First-principles data

Within r2SCAN+rVV10, La3RuAg (Pnma) is found to have a V/N of 29 Å3/atom.